NiMn2FeO6 (nickel manganese iron oxide) (P1), transition: Curie by r²SCAN linear response, Monte Carlo → TC from linear-response Jij 587 K
YSc2SbO4 (P4/mmm) by DFT-PBE → magnetization M 0.00 μB per atom